First-principles data

formula	symmetry	system	functional	remark	result
CdCN<sub>2</sub>	R-3m	-1% biaxial strain in the (0001) plane	rev-vdW-DF2	-	elastic strain energy 1.066 meV/atom; mean in-plane stress σ<sub>∥</sub> (positive = tensile) -1.282 GPa
HfSnO<sub>4</sub>	Cmmm	-4.5% biaxial strain in the (001) plane	DFT (PBEsol)	-	elastic strain energy 58.39 meV/atom; mean in-plane stress σ<sub>∥</sub> (positive = tensile) -17.18 GPa
Ta2O5	Pmmn	-3% biaxial strain in the (001) plane	TM	-	elastic strain energy 35.27 meV/atom; mean in-plane stress σ<sub>∥</sub> (positive = tensile) -12.79 GPa
L10 VPt	-	+1.5% biaxial strain in the (100) plane	PET-OMat-S (machine-learned potential)	-	elastic strain energy 10.41 meV/atom; mean in-plane stress σ<sub>∥</sub> (positive = tensile) 7.454 GPa
In	I4/mmm	-1.5% biaxial strain in the (100) plane	r2SCAN meta-GGA	doubtful	elastic strain energy 3.006 meV/atom
SnS	P3m1	+1.5% biaxial strain in the (0001) plane	r²SCAN+rVV10	-	elastic strain energy 2.378 meV/atom; mean in-plane stress σ<sub>∥</sub> (positive = tensile) 0.916 GPa
Lu<sub>2</sub>BiAsO<sub>8</sub>	C2	+2.4% biaxial strain in the (001) plane, other dimensions held	r2SCAN meta-GGA	-	elastic strain energy 13.87 meV/atom; mean in-plane stress σ<sub>∥</sub> (positive = tensile) 7.192 GPa
RbK2ScCl6	#148	[11-20] axis strained uniaxially by +1%	DFT (PBEsol)	-	elastic strain energy 0.177 meV/atom; applied uniaxial stress (σ > 0 for tension) 0.183 GPa
LuScB<sub>2</sub>O<sub>6</sub>	R-3	+1% uniaxial strain along [0001], other dimensions held	PET-OMat-S (machine-learned potential)	-	elastic strain energy 0.612 meV/atom; applied uniaxial stress (σ > 0 for tension) 1.815 GPa
InGa<sub>2</sub>Te<sub>2</sub>Se	Cm	+3% biaxial strain in the (001) plane	r²SCAN+rVV10	-	elastic strain energy 8.569 meV/atom; mean in-plane stress σ<sub>∥</sub> (positive = tensile) 1.386 GPa
anti-K2NiF4-type Ca<sub>4</sub>Bi<sub>2</sub>O	-	+1.5% shear strain between [100] and [001]	PET-OMat-S (machine-learned potential)	-	elastic strain energy 0.475 meV/atom; shearing stress 0.371 GPa
Sn2Ge2STe3	R3m	-1.5% biaxial strain in the (0001) plane	PET-OMat-S (machine-learned potential)	-	elastic strain energy 2.196 meV/atom; mean in-plane stress σ<sub>∥</sub> (positive = tensile) -0.789 GPa